Within DFT-PBEsol, an ordered alloy with tellurium at a site fraction x = 1/16 on the silicon sublattice of Si in Fd$\bar{3}$m, cubic (neutral Si15Te cell of symmetry R3m, in shear on (111) along [11-2], other stresses relaxed) (remark: the structure may change to another form before the highest stress; the cell distorts with no load, and only one orientation of that was followed; a metastable form, as the cell has a lower one with no load) is found to have a Cauchy shear stress τ under 10.9% shear deformation of 2.06 GPa, a Cauchy shear stress τ under 14.4% shear deformation of 2.56 GPa, a Cauchy shear stress τ under 17.9% shear deformation of 2.98 GPa, a Cauchy shear stress τ under 21.4% shear deformation of 3.46 GPa, a Cauchy shear stress τ under 24.9% shear deformation of 4.01 GPa and a Cauchy shear stress τ under 28.4% shear deformation of 4.50 GPa.
Within RPBE, PtSi in Pnma, orthorhombic (MnP-type structure, axes b < a < c, in shear on (010) along [100], other stresses relaxed) (remark: in r2SCAN the structure is unstable, or nearly so, even before it's strained) is found to have a Cauchy shear stress τ under 1.4% shear deformation of 0.65 GPa, a Cauchy shear stress τ under 3.5% shear deformation of 1.55 GPa, a Cauchy shear stress τ under 7% shear deformation of 2.77 GPa, a Cauchy shear stress τ under 10.5% shear deformation of 3.59 GPa, a Cauchy shear stress τ under 14% shear deformation of 4.11 GPa and a Cauchy shear stress τ under 17.5% shear deformation of 4.52 GPa.
Within RPBE, NbAl$_3$ in I4/mmm, tetragonal (D022 structure, in shear on (110) along [1-11], other stresses relaxed) is found to have a Cauchy shear stress τ under 21% shear deformation of 13.7 GPa, a Cauchy shear stress τ under 22.5% shear deformation of 13.8 GPa, a Cauchy shear stress τ under 24.5% shear deformation of 13.6 GPa and a Cauchy shear stress τ under 28% shear deformation of 2.14 GPa.
ZrSi$_2$ in Cmcm, orthorhombic (C49 structure, axes c < a < b, in shear on (100) along [001], other stresses relaxed) was studied in DFT-r2SCAN (remark: past the first instability in r2SCAN), where its Cauchy shear stress τ under 14% shear deformation equals 14.7 GPa, its Cauchy shear stress τ under 17.5% shear deformation equals 16.7 GPa, its Cauchy shear stress τ under 21% shear deformation equals 17.9 GPa, its Cauchy shear stress τ under 24.5% shear deformation equals 18.2 GPa and its Cauchy shear stress τ under 28% shear deformation equals 17.7 GPa.
Within DFT-PBEsol, Ni$_3$Sn$_4$ in C2/m, monoclinic (Ni3Sn4-type structure, axes b < c < a, β = 105°, in shear on (100) along [010], other stresses relaxed) is found to have a Cauchy shear stress τ under 21% shear deformation of 9.19 GPa, a Cauchy shear stress τ under 24.5% shear deformation of 9.51 GPa, a Cauchy shear stress τ under 25.4% shear deformation of 9.48 GPa, a Cauchy shear stress τ under 26.2% shear deformation of 9.12 GPa and a Cauchy shear stress τ under 28% shear deformation of 5.33 GPa.
Within DFT-r2SCAN, ZrN in Fm$\bar{3}$m, cubic (under a constant hydrostatic tension of 2 GPa, in shear on (110) along [1-10], other stresses relaxed, stress and strain counted from the hydrostatic state) (remark: past the first instability in r2SCAN) is found to have a Cauchy shear stress τ under 14% shear deformation of 23.9 GPa, a Cauchy shear stress τ under 17.5% shear deformation of 25.0 GPa, a Cauchy shear stress τ under 21% shear deformation of 24.7 GPa and a Cauchy shear stress τ under 24.5% shear deformation of 23.5 GPa.
AlSb in F$\bar{4}$3m, cubic (in shear on (111) along [11-2], other stresses relaxed) was studied in DFT-r2SCAN, where its Cauchy shear stress τ under 21% shear deformation equals 3.81 GPa, its Cauchy shear stress τ under 24.5% shear deformation equals 4.11 GPa, its Cauchy shear stress τ under 28% shear deformation equals 4.27 GPa, its Cauchy shear stress τ under 31.5% shear deformation equals 4.36 GPa, its Cauchy shear stress τ under 35% shear deformation equals 4.39 GPa and its Cauchy shear stress τ under 38.5% shear deformation equals 4.37 GPa.
CdSe in F-43m (in shear on (111) along [11-2], other stresses relaxed) was studied in RPBE, where its Cauchy shear stress τ under 42% shear deformation equals 2.36 GPa, its Cauchy shear stress τ under 45.5% shear deformation equals 2.47 GPa, its Cauchy shear stress τ under 49% shear deformation equals 2.53 GPa, its Cauchy shear stress τ under 52.5% shear deformation equals 2.56 GPa, its Cauchy shear stress τ under 54.2% shear deformation equals 2.54 GPa and its Cauchy shear stress τ under 56% shear deformation equals 2.46 GPa.
Within DFT-PBEsol, Mo$_2$C in Pbcn, orthorhombic (ζ-Fe2N-type structure, axes a < c < b, in shear on (010) along [001], other stresses relaxed) is found to have a Cauchy shear stress τ under 20.1% shear deformation of 20.5 GPa.
TaN in P$\bar{6}$m2, hexagonal (WC-type structure, in shear on (11-20) along [0001], other stresses relaxed) was studied in DFT-r2SCAN (remark: past the first instability in r2SCAN), where its Cauchy shear stress τ under 17.5% shear deformation equals 34.5 GPa, its Cauchy shear stress τ under 21% shear deformation equals 37.0 GPa, its Cauchy shear stress τ under 24.5% shear deformation equals 37.7 GPa and its Cauchy shear stress τ under 28% shear deformation equals 36.5 GPa.
Within DFT-r2SCAN, NiSi2 in Fm-3m (fluorite-type structure, in shear on (001) along [110], other stresses relaxed) (remark: past the first instability in r2SCAN) is found to have a Cauchy shear stress τ under 31.5% shear deformation of 19.1 GPa, a Cauchy shear stress τ under 35% shear deformation of 20.2 GPa, a Cauchy shear stress τ under 38.5% shear deformation of 21.0 GPa and a Cauchy shear stress τ under 39.4% shear deformation of 21.1 GPa.
An ordered alloy with magnesium at a site fraction x = 1/8 on the indium sublattice of InP in F$\bar{4}$3m, cubic (neutral In7MgP8 cell of symmetry F-43m, in shear on (111) along [11-2], other stresses relaxed) was studied in DFT-r2SCAN, where its Cauchy shear stress τ under 1.4% shear deformation equals 0.26 GPa, its Cauchy shear stress τ under 3.5% shear deformation equals 0.64 GPa, its Cauchy shear stress τ under 7% shear deformation equals 1.23 GPa, its Cauchy shear stress τ under 10.5% shear deformation equals 1.79 GPa, its Cauchy shear stress τ under 14% shear deformation equals 2.29 GPa and its Cauchy shear stress τ under 17.5% shear deformation equals 2.71 GPa.
Within DFT-r2SCAN, MoSi$_2$ in P6$_2$22, hexagonal (C40 structure, in shear on (11-21) along [1-100], other stresses relaxed) (remark: treated as a metal, though r2SCAN gives it a small gap) is found to have a Cauchy shear stress τ under 1.4% shear deformation of 2.51 GPa, a Cauchy shear stress τ under 3.5% shear deformation of 6.24 GPa, a Cauchy shear stress τ under 7% shear deformation of 12.1 GPa, a Cauchy shear stress τ under 10.5% shear deformation of 17.2 GPa, a Cauchy shear stress τ under 14% shear deformation of 21.1 GPa and a Cauchy shear stress τ under 17.5% shear deformation of 23.7 GPa.
Within RPBE, Ag3Sn in Pmmn (D0a structure, axes b < c < a, in shear on (001) along [010], other stresses relaxed) is found to have a Cauchy shear stress τ under 12.2% shear deformation of 1.86 GPa, a Cauchy shear stress τ under 12.7% shear deformation of 1.83 GPa, a Cauchy shear stress τ under 13.1% shear deformation of 1.78 GPa and a Cauchy shear stress τ under 14% shear deformation of 1.64 GPa.
TiO$_2$ in P4$_2$/mnm, tetragonal (rutile-type structure, in shear on (001) along [010], other stresses relaxed) was studied in RPBE (remark: past the first instability in r2SCAN), where its Cauchy shear stress τ under 3.5% shear deformation equals 3.87 GPa, its Cauchy shear stress τ under 7% shear deformation equals 7.71 GPa, its Cauchy shear stress τ under 10.5% shear deformation equals 11.5 GPa, its Cauchy shear stress τ under 14% shear deformation equals 15.3 GPa, its Cauchy shear stress τ under 17.5% shear deformation equals 18.8 GPa and its Cauchy shear stress τ under 21% shear deformation equals 22.3 GPa.
Within RPBE, VN in Fm$\bar{3}$m, cubic (in shear on (111) along [11-2], other stresses relaxed) (remark: in r2SCAN the structure is unstable, or nearly so, even before it's strained) is found to have a Cauchy shear stress τ under 21% shear deformation of 24.9 GPa, a Cauchy shear stress τ under 24.5% shear deformation of 28.8 GPa, a Cauchy shear stress τ under 28% shear deformation of 32.3 GPa, a Cauchy shear stress τ under 31.5% shear deformation of 35.2 GPa, a Cauchy shear stress τ under 35% shear deformation of 37.6 GPa and a Cauchy shear stress τ under 38.5% shear deformation of 39.5 GPa.
PdSi in Pnma, orthorhombic (MnP-type structure, axes b < a < c, in shear on (001) along [010], other stresses relaxed) was studied in RPBE, where its Cauchy shear stress τ under 1.4% shear deformation equals 1.04 GPa, its Cauchy shear stress τ under 3.5% shear deformation equals 2.55 GPa, its Cauchy shear stress τ under 7% shear deformation equals 4.73 GPa, its Cauchy shear stress τ under 10.5% shear deformation equals 5.86 GPa and its Cauchy shear stress τ under 14% shear deformation equals 6.21 GPa.